According to r²SCAN+rVV10, Sb2Se in P-3m1 has a total magnetic moment per atom of 0.0 μB/atom.
At the r²SCAN+D4 level, Mo2TeSe3 in Cmce shows a mass per unit volume of 6.85 g cm⁻³.
According to r2SCAN, Ce4Sb3 in I-43d has an E_form of -1.3 eV per atom.
At the r2SCAN level, Mg5Ca3Si8O24 in P1 shows a volume per atom of 11 Å^3/atom.